{"compound": "amorphous oxide with a metal composition of In:Ga:Zn = 1:4:1", "system": "Ga atom (bonded to 4 O; 3.65 Å from the defect) at interstitial H (charge -1; as H on metal; nearest metals Ga at 1.6 Å, Zn at 2.5 Å, Ga at 2.7 Å, In at 2.9 Å and In at 3.3 Å)", "method": "HSE06 on r2SCAN geometries", "remark": "such values missed their lab check; a learned potential made the glass; usually not the lowest form at this charge; the sign means little, as η is near 1", "quadrupole coupling C_Q of ⁷¹Ga [MHz]": -7.2}
{"compound": "ordered Hf0.5Zr0.5O2", "space_group": "Pc", "system": "platinum substituting for hafnium, total magnetic moment 0 μB for q = 0 and 1 μB for q = -1", "method": "r2SCAN", "mass-weighted displacement ΔQ between the charge states (0/-1) [amu^½ Å]": 3.97, "largest displacement of an atom between the charge states (0/-1) [Å]": 0.45}
{"compound": "the gas-phase oxidative addition Co(CO)2(NO) + SiH2Cl2 → CoH(SiHCl2)(CO)2(NO)", "method": "transition-state theory with Eckart tunneling on r2SCAN-D4//ωB97X-D3(BJ)", "remark": "the same calculation in ωB97M-V missed its lab check on rates; in ωB97M-V at 300 °C it's limited by the product's own Gibbs energy, so only an upper bound; spin-contaminated; part of the path wasn't followed, so the barrier may be higher; overstated, as the saddle lies below the reactants; may be far slower at low pressure; the bond is only partly broken in the product", "log10 of the rate constant in cm³ molecule⁻¹ s⁻¹ (100 °C, high-pressure limit)": -9.5, "log10 of the rate constant in cm³ molecule⁻¹ s⁻¹ (200 °C, high-pressure limit)": -9.5, "log10 of the rate constant in cm³ molecule⁻¹ s⁻¹ (300 °C, high-pressure limit)": -9.5, "log10 of the rate constant in cm³ molecule⁻¹ s⁻¹ (400 °C, high-pressure limit)": -9.9}
{"compound": "wurtzite zinc oxide", "system": "copper at an interstitial site", "method": "r2SCAN", "distance from the Cu atom to its nearest neighbour, O (charge +2) [Å]": 1.91, "distance from the Cu atom to its nearest neighbour, O (charge +1) [Å]": 1.80}
{"compound": "amorphous SiO2 with 4.1 OH/nm²", "system": "reaction [C4H10O2Si]H* + MoCl5 → [C4H10O2Si]MoCl4* + HCl at a full inhibitor layer of butyltrihydroxysilane (bound by Si(nBu)(OH)3 + H* → SiC4H11O2* + H2O; 2.8 per nm²), A = 1.45 nm² per cell", "method": "HSE06-D3(BJ)//r2SCAN+rVV10", "remark": "not checked against measurements; one patch of a glass that a learned potential made; the separated products may be too high; the slab has a lower form", "reaction energy (from the separated reactants to the separated products) [eV]": -0.35}
{"compound": "tin-alloyed rutile TiO2 containing 1 Sn in place of Ti per 8 formula units", "system": "(001) film biaxially strained by +2%, P-1 structure, indexed on the parent rutile cell with a ≤ b, single domain, clamped at constant strain, 0 K", "method": "LDA", "remark": "the same calculation in r2SCAN+rVV10 missed its lab check; a very soft mode makes the permittivity uncertain normal to the film; functionals disagree on whether it's polar; undoped rutile TiO2 comes out much too soft", "lowest principal static permittivity": 142, "middle principal static permittivity": 221, "highest principal static permittivity": 1100}
{"compound": "the gas-phase dissociative electron attachment e⁻ + BMe(OMe)2 → BMe(OMe) + OCH3⁻", "method": "r2SCAN-D4//ωB97X-D3(BJ)", "remark": "not checked against measurements", "thermochemical threshold energy at 0 K [eV]": 4.00}
{"compound": "4H-silicon carbide", "space_group": "P6_3mc", "system": "complex formed by vanadium substituting for silicon and hydrogen at an interstitial site, 4H polytype, charge 0, Cs symmetry, local vibrational mode: the 3rd highest of 3, in a phonon gap", "method": "r2SCAN", "remark": "its lab check passed, but had no case like this", "harmonic wavenumber [cm-1]": 646}
{"compound": "Ti adatom on free-standing single-layer 1T-PtSe2 with a V_Pt monovacancy", "system": "at its adsorption site for approach from above", "method": "r2SCAN+rVV10", "remark": "the atom pulls one of the sheet's from its place", "Bader charge of Ti [e]": 1.73, "Hirshfeld moment of Ti [μB]": 0.00, "net spin moment [μB]": 0, "shortest Ti-Se distance [Å]": 2.48}
{"compound": "low-density non-crystalline InGaZnO4 (mass density 4.75 g/cm³)", "system": "In atom (bonded to 5 O; to 6 O without the defect; 3.15 Å from the defect) at interstitial H (charge -1; as H on metal; nearest metals Zn at 1.7 Å, In at 1.8 Å, Zn at 2.9 Å, In at 3.2 Å and Ga at 3.3 Å)", "method": "r2SCAN", "remark": "such values missed their lab check, which had only other elements; a learned potential made the glass; usually not the lowest form at this charge", "quadrupole coupling C_Q of ¹¹⁵In [MHz]": -263, "field-gradient asymmetry η": 0.56}
{"compound": "α-quartz GeO2", "space_group": "P3121", "system": "F on O's site, charge 0, spin 1/2, about C1 symmetry, nucleus: O with 2 Ge at 1.75 Å, 3.33 Å from the atom with the most spin", "method": "r2SCAN on HSE06 geometries", "remark": "this charge is never the stable one", "quadrupole coupling eQVzz/h of ¹⁷O [MHz]": -7.40, "net spin on the atom (in its Voronoi cell) [electrons]": 0.012}
{"compound": "bare Ru(0001)", "system": "reaction [C6H17N2Si]* + TiCl4 → Cl* + [C6H17N2Si]TiCl3* at a full inhibitor layer of bis(dimethylamino)dimethylsilane (bound by SiMe2(NMe2)2 → SiC6H17N2* + ½ H2; 1.9 per nm²), 1.57 nm² cell, gas at 10 Pa", "method": "transition-state theory on rev-vdW-DF2//r2SCAN+rVV10", "remark": "not checked against measurements; from a constrained structure, not a true saddle; the adsorbed precursor is ionized, so this holds only at about one per cell; the product can fall back, so it assumes a further step that takes 1 s; with estimated vibrations", "log10 of the net rate per site in s⁻¹, ignoring competing reactions (150 °C)": -6.7, "log10 of the net rate per site in s⁻¹, ignoring competing reactions (250 °C)": -7.8, "log10 of the net rate per site in s⁻¹, ignoring competing reactions (350 °C)": -8.6}